First-principles data

amorphous phase of As₂Se₃, reaction As-As + HF → As-F + H-As of one molecule with one As-As bond, typical single bond, r = 2.46 Å, attacked As (2 Se, 1 As), leaving As (2 Se, 1 As, at 88° and 105° to the bond); transition-state theory on r2SCAN+rVV10 (remark: not checked against measurements; a learned potential made the glass; may be several orders of magnitude too high; the highest of 2 saddles; no tunnelling or back reaction); log10 rate coefficient (s⁻¹, molecule already at the bond, 25 °C) -19.2; lg r at 25 °C (reaction frequency r per bond in s⁻¹, gas uptake equilibrated at 1 bar) -19.3
N out-diffusion at the (111) face of ferromagnetic nickel, N coverage 4.2 atoms/nm² (2 per cell), most weakly bound atom moving from its most stable subsurface site (depth ≤ 2.15 Å) to its most stable surface site, the rest staying adsorbed; RPBE + harmonic transition-state theory on rescaled rev-vdW-DF2 geometries and vibrations (remark: not checked against measurements; the saddle leads to a state with another adatom moved); rate constant at 200 °C expressed as log₁₀(k/s⁻¹) 7.9; rate constant at 300 °C expressed as log₁₀(k/s⁻¹) 8.9; rate constant at 400 °C expressed as log₁₀(k/s⁻¹) 9.5
F migration toward the Si-terminated (011) face of IrSi from below, axes b < a < c, F adlayer of 5.1 atoms/nm² (4 per cell), minimum-energy site ≤ 2.15 Å deep → minimum-energy surface site, for the most weakly bound atom with the rest left on the surface; RPBE + harmonic transition-state theory on rescaled rev-vdW-DF2 geometries and vibrations (remark: not checked against measurements; a host atom moved far off its site; a lower route may have been missed); rate constant at 200 °C expressed as log₁₀(k/s⁻¹) -4.6; rate constant at 300 °C expressed as log₁₀(k/s⁻¹) -1.6; rate constant at 400 °C expressed as log₁₀(k/s⁻¹) 0.6
outward diffusion of N at the W(110) surface, the most weakly bound atom of an adsorbed layer of 10.5 N atoms/nm² (6 per cell), with the others left on the surface, from its most stable site 2.15 to 4.3 Å deep to that up to 2.15 Å deep; RPBE + harmonic transition-state theory on rescaled rev-vdW-DF2 geometries and vibrations (remark: not checked against measurements); rate constant at 200 °C expressed as log₁₀(k/s⁻¹) 0.5; rate constant at 300 °C expressed as log₁₀(k/s⁻¹) 2.7; rate constant at 400 °C expressed as log₁₀(k/s⁻¹) 4.2
inward diffusion of F at the Si/Ti-terminated Ti5Si3(0001) surface, the most weakly bound atom of an adsorbed layer of 4.2 F atoms/nm² (2 per cell), with the others left on the surface, from its most stable site on the surface to that up to 2.15 Å deep; r2SCAN+rVV10 + harmonic transition-state theory on rescaled rev-vdW-DF2 geometries and vibrations (remark: not checked against measurements; the slab may have a lower magnetic state; the saddle leads to a state with another adatom moved); rate constant at 200 °C expressed as log₁₀(k/s⁻¹) -5.6; rate constant at 300 °C expressed as log₁₀(k/s⁻¹) -2.4; rate constant at 400 °C expressed as log₁₀(k/s⁻¹) -0.3
outward diffusion of N at the Mo/Si-terminated tetragonal MoSi2(110) surface, the most weakly bound atom of an adsorbed layer of 5.6 N atoms/nm² (3 per cell), with the others left on the surface, from its most stable site 2.15 to 4.3 Å deep to that up to 2.15 Å deep; rev-vdW-DF2 + harmonic transition-state theory (remark: not checked against measurements); rate constant at 200 °C expressed as log₁₀(k/s⁻¹) 6.4; rate constant at 300 °C expressed as log₁₀(k/s⁻¹) 7.6; rate constant at 400 °C expressed as log₁₀(k/s⁻¹) 8.4
N diffusion from a deeper to a shallower site at Al/Ni-terminated NiAl(110), 5.7 nitrogen adatoms per square nanometer (4 per cell), all left on the surface but the most weakly bound, which reaches its best buried site no deeper than 2.15 Å from its best site 2.15 to 4.3 Å down; RPBE + harmonic transition-state theory on rescaled rev-vdW-DF2 geometries and vibrations (remark: not checked against measurements); rate constant at 200 °C expressed as log₁₀(k/s⁻¹) 12.3; rate constant at 300 °C expressed as log₁₀(k/s⁻¹) 12.4; rate constant at 400 °C expressed as log₁₀(k/s⁻¹) 12.5
a-SiBCN (8 at.% H, Si₂₈B₂₄N₅₄C₈H₁₀ supercell), reaction Si-N + CH3OH → Si-OCH3 + H-N of one molecule with one Si-N bond, attack on Si bonded to 4 N, cleaving one typical 1.79 Å bond to N that links 3 Si, at 114° and 132° to that bond; transition-state theory on r2SCAN+rVV10 (remark: not checked against measurements; the glass is a bond-switching model; other bonds change too; this glass's gap and easiest reactions may be those of defects; may be several orders of magnitude too high; the attacked bond doesn't fully break; no tunnelling or back reaction); log10 rate coefficient (s⁻¹, molecule already at the bond, 25 °C) -46.7; lg r at 25 °C (reaction frequency r per bond in s⁻¹, gas uptake equilibrated at 1 bar) -46.7
inward diffusion of N at the Ru(10-10) surface, the most weakly bound atom of an adsorbed layer of 10.1 N atoms/nm² (7 per cell), with the others left on the surface, from its most stable site on the surface to that up to 2.15 Å deep; BEEF-vdW + harmonic transition-state theory on rescaled rev-vdW-DF2 geometries and vibrations (remark: not checked against measurements; metastable, as a structure with two adatoms bonded lies lower; the saddle leads to a state with another adatom moved); rate constant at 200 °C expressed as log₁₀(k/s⁻¹) 4.1; rate constant at 300 °C expressed as log₁₀(k/s⁻¹) 5.7; rate constant at 400 °C expressed as log₁₀(k/s⁻¹) 6.8
amorphous SiOₓ with x = 1.75 (modelled as Si40O70), reaction Si-O + H2 → Si-H + H-O of one molecule with one Si-O bond, at one 1.65 Å bond picked for a low transition state, with the attacked Si bonded to 2 O and 2 Si, and the leaving O to 2 Si at an angle of 146° to the bond; transition-state theory on r2SCAN+rVV10 (remark: not checked against measurements; the glass is a bond-switching model; may be several orders of magnitude too high; no tunnelling or back reaction); log10 rate coefficient (s⁻¹, molecule already at the bond, 25 °C) -22.2; lg r at 25 °C (reaction frequency r per bond in s⁻¹, gas uptake equilibrated at 1 bar) -24.7
inward diffusion of N at the Si/Ti-terminated C54-TiSi₂(131) surface, axes a < b < c, the most weakly bound atom of an adsorbed layer of 5.4 N atoms/nm² (4 per cell), with the others left on the surface, from its most stable site on the surface to that up to 2.15 Å deep; r2SCAN+rVV10 + harmonic transition-state theory on rescaled rev-vdW-DF2 geometries and vibrations (remark: not checked against measurements; a lower route may have been missed); rate constant at 200 °C expressed as log₁₀(k/s⁻¹) 1.4; rate constant at 300 °C expressed as log₁₀(k/s⁻¹) 3.4; rate constant at 400 °C expressed as log₁₀(k/s⁻¹) 4.9
N in-diffusion at Al/Ir-terminated IrAl(110), N_ads → N_sub for the weakest-bound of 3 adatoms per cell (5.9 atoms nm⁻²), minimum-energy sites, subsurface site taken within the first 2.15 Å, coadsorbates staying on the surface; BEEF-vdW + harmonic transition-state theory on rescaled rev-vdW-DF2 geometries and vibrations (remark: not checked against measurements; the layer reconstructs the surface, and other reconstructions may be lower; metastable, as a structure with two adatoms bonded lies lower; a lower route may have been missed; the saddle leads to a state with another adatom moved); rate constant at 200 °C expressed as log₁₀(k/s⁻¹) -6.6; rate constant at 300 °C expressed as log₁₀(k/s⁻¹) -3.2; rate constant at 400 °C expressed as log₁₀(k/s⁻¹) -0.8
inward diffusion of N at the Cu(110) surface, 1.8 N atoms/nm², from its most stable site on the surface to that up to 2.15 Å deep; BEEF-vdW + harmonic transition-state theory on rescaled rev-vdW-DF2 geometries and vibrations (remark: the same calculation in rev-vdW-DF2 missed its lab check); rate constant at 200 °C expressed as log₁₀(k/s⁻¹) 6.7; rate constant at 300 °C expressed as log₁₀(k/s⁻¹) 7.8; rate constant at 400 °C expressed as log₁₀(k/s⁻¹) 8.5
amorphous La2Si2O7, reaction Si-O + H2 → Si-H + H-O of one molecule with one Si-O bond, at one 1.59 Å bond picked for a low transition state, with the attacked Si bonded to 4 O, and the leaving O to 1 Si and 2 La at angles of 94° and 114° to the bond; transition-state theory on r2SCAN+rVV10 (remark: not checked against measurements; a learned potential made the glass; other bonds change too; may be several orders of magnitude too high; the search is unsure in glasses with a metal; the attacked bond doesn't fully break; no tunnelling or back reaction); log10 rate coefficient (s⁻¹, molecule already at the bond, 25 °C) -10.2; lg r at 25 °C (reaction frequency r per bond in s⁻¹, gas uptake equilibrated at 1 bar) -15.5
outward migration of sulfur at Ti(0001), 1.9 S/nm², most stable site at 2.15–4.3 Å depth → most stable site at depth ≤ 2.15 Å; BEEF-vdW + harmonic transition-state theory on rescaled rev-vdW-DF2 geometries and vibrations (remark: not checked against measurements; magnetic, but relaxed without spin); rate constant at 200 °C expressed as log₁₀(k/s⁻¹) -3.9; rate constant at 300 °C expressed as log₁₀(k/s⁻¹) -0.9; rate constant at 400 °C expressed as log₁₀(k/s⁻¹) 1.1